First-principles data

formula & symmetry & case & method & remark & result \\
\hline
bare Si(001)-2×1 surface & - & reaction SiH3Cl(g) → SiH2Cl* + H* (dissociative adsorption; SiH2Cl goes to the Ge atom and H to the Si atom) at neighbouring atoms of two dimers in one row (bare Si and bare Ge), 2.36 nm² cell & r2SCAN+rVV10 & not checked against measurements; a state with two lone dangling bonds may have a lower, spin-polarized form & reaction energy relative to the separated reactants -1.85 eV \\
TiO2 with a rutile-type crystal structure & - & (001) film strained 50% of the way to the lattice of IrO2, space group P42/mnm & DFT (LDA) & not checked against measurements & calculated VBM–CBM gap 1.84 eV \\
vitreous Zr2Al2O7 & - & reaction Zr-O + HF → Zr-F + H-O of one molecule with one Zr-O bond, at one 2.22 Å bond picked for a low product, with the attacked Zr bonded to 7 O, and the leaving O to 3 Zr at angles of 87° and 104° to the bond & PBE0-D3(BJ) on r2SCAN+rVV10 geometries & the same calculation in r2SCAN+rVV10 missed its lab check on reaction energies; a learned potential made the glass; other bonds change too; the search is unsure in glasses with a metal; the molecule splits at another bond first & ΔEr with respect to the isolated gas molecule and the empty glass host (exothermic if < 0) -1.31 eV \\
the gas-phase dissociative electron attachment e⁻ + CHF2OCH3 → CH3OCF2 + H⁻ & - & parent molecule: difluoromethyl methyl ether & r2SCAN-D4//ωB97X-D3(BJ) & not checked against measurements & thermochemical threshold at 0 K 3.48 eV \\
reaction Ni(CH2CHCH2)(Cp)* → Ni(CH2CHCH2)* + (Cp)* on Al/Ni-terminated NiAl(110) precovered with 12.8 Al per nm² & - & 0.94 nm² cell & RPBE//rev-vdW-DF2 & DFT didn't follow the whole path & forward activation barrier from the adsorbed reactant 0.60 eV; transition-state energy referenced to the vapor-phase reactant 0.63 eV \\
a-InGaZnO4 obtained at a quenching rate of 3 K ps⁻¹ & - & Ga atom (bonded to 5 O; 3.85 Å from the defect) at an O vacancy holding one H (charge -1; as H on metal; the missing O was bonded to 3 In; nearest metals In at 1.6 Å, In at 2.1 Å, In at 2.2 Å, Ga at 2.9 Å and Ga at 3.5 Å) & DFT-r2SCAN & such values missed their lab check; a learned potential made the glass; metals trap two of the electrons, and in HSE06 such forms are almost never as stable as charge +1 & ⁷¹Ga NMR quadrupolar coupling parameter C_Q 5.5 MHz; asymmetry parameter η of the electric field gradient tensor 0.35 \\
H-covered Si(111) surface, apart from the reacting sites & - & reaction SiHCl3(g) → SiHCl2* + Cl* (dissociative adsorption) at two neighbouring top atoms (bare Si and bare Si), 1.15 nm² cell & transition-state theory on r2SCAN+rVV10 & this method missed its lab check on barriers & log10(k/s⁻¹) from the adsorbed state at 800 °C 10.5 \\
the reaction MoN(PF3)* → Mo(PF3)* + N* on Mo/N-terminated β-Mo2N(001) & - & - & rev-vdW-DF2 & this method missed its lab check & forward activation barrier from the adsorbed reactant 0.79 eV \\
O vacancy near the interface of SiO2 on Si0.5Ge0.5(001) strained to Si & - & 2.7 Å into the amorphous SiO2 from interface 1, at a site bonded to 2 Si & DFT-r2SCAN & one site in one model; one charge is only metastable; not converged with the cell's size; the same calculation in HSE06 missed its lab check & (+2/+1) charge transition level above the VBM of Si0.5Ge0.5 -1.09 eV; (+2/0) charge transition level above the VBM of Si0.5Ge0.5 -2.13 eV \\
Rb5Cd2Tl11 & Amm2 & r2SCAN structure, axes a < c < b & HSE06 + Boltzmann transport with a constant mean free path & the same calculation in r2SCAN missed its lab check; it may really have a gap in this method; may not be converged; so anisotropic that a polycrystal's value can lie far from the mean; numerically unsure, as it hardly conducts in one direction & 295 K Hall concentration (unsigned, from the mean Hall coefficient) 0.0830 ×10²² cm⁻³ \\
*SiH3F → *SiH2F + *H over Mo(111) & - & - & rev-vdW-DF2 & it probably has a faster way to split & length of the breaking Si-H bond in the transition state 2.09 Å; magnitude of the imaginary frequency at the transition state in the rigid-slab approximation 171 cm-1; net atomic Bader charges summed over the adsorbate in the transition state -0.77 e; zero-point vibrational energy correction to the forward reaction barrier -0.03 eV \\
bare (110) face of tungsten & - & reaction HfCp(NMe2)3 → C11H22HfN3* + H* (by C-H scission; HfCp(NMe2)3 = (cyclopentadienyl)tris(dimethylamido)hafnium) at a full inhibitor layer of acetic acid (bound by AcOH → C2H3O2* + ½ H2; 7.4 per nm²), 1.48 nm² cell, gas at 10 Pa & transition-state theory on r2SCAN+rVV10 & not checked against measurements; from a constrained structure, not a true saddle; the final products' energy is unknown; the inhibitors move aside, over an unknown barrier; with estimated vibrations & log10 of the site-normalised net rate (s⁻¹) at 150 °C, parallel reactions not considered -47.4; log10 of the site-normalised net rate (s⁻¹) at 250 °C, parallel reactions not considered -39.7; log10 of the site-normalised net rate (s⁻¹) at 350 °C, parallel reactions not considered -34.5 \\